| Compound | System | Method | Remark | Result |
|---|---|---|---|---|
| aqueous oxidation of the Ge-Ge bond of Ge(OGeH3)2(GeH3)-GeH3 (a cluster model of germanium under its native oxide) by peracetic acid | 3 further explicit waters, etchant at 1 mol/L, multistep oxidation | ωB97M-V/SMD//B3LYP-D4 | this method missed its lab check; probably too high, as this functional overestimates saddles with a long O-O bond; ωB97M-V's barriers for Ge and SiGe are far above those from measured etch rates | ΔG‡(25 °C, largest rise from reactants or any earlier minimum) 97.4 kJ/mol; per-bond log10 TST rate (rate in s⁻¹) for 1 M etchant at T = 25 °C -4.3; base-10 logarithm of the second-order rate constant per bond in L/(mol·s) from the Eyring equation at 25 °C and infinite dilution -4.3 |
| Si–N bond cleavage by F⁻ in the silicon nitride cluster model Si(NH2)3-NH2 in aqueous solution | 4 further explicit waters, etchant at 1 mol/L, associative path | ωB97M-V/SMD//B3LYP-D4 | this method missed its lab check; ωB97M-V's Si-N barriers are far below those from measured etch rates | ΔG‡(25 °C, largest rise from reactants or any earlier minimum) 52.9 kJ/mol; per-bond log10 TST rate (rate in s⁻¹) for 1 M etchant at T = 25 °C 3.5; base-10 logarithm of the second-order rate constant per bond in L/(mol·s) from the Eyring equation at 25 °C and infinite dilution 3.5 |
| Si–Si bond oxidation in SiF3-SiH3 (Si cluster model) by aqueous ClO⁻ | 3 further explicit waters, etchant at 1 mol/L, a second alternative to the lowest path found, multistep oxidation | ωB97M-V/C-PCM//B3LYP-D4 | this method missed its lab check; rough, as a constrained structure stands in for a saddle; only the oxidant's O transfer was searched, and its Cl transfer may be much faster | ΔG‡(25 °C, largest rise from reactants or any earlier minimum) 63.4 kJ/mol |
| H3PO4-mediated splitting of the Ti–O bond in the Ti(OSiH3)2(OH)-OSiH3 cluster model of titanium silicate in aqueous media | 3 further explicit waters, etchant at 1 mol/L, a path on which the metal first binds the new group | ωB97M-V/SMD//B3LYP-D4 | this method missed its lab check; rough, as its top isn't a saddle; the metal has fewer neighbors than in many solids, so may react far more easily than its film; the metal may hold too few waters; ωB97M-V's barriers on metals are below measured ones; forms with a further bridge, which can be much lower, were left out | ΔG‡(25 °C, largest rise from reactants or any earlier minimum) 53.0 kJ/mol; per-bond log10 TST rate (rate in s⁻¹) for 1 M etchant at T = 25 °C 3.5 |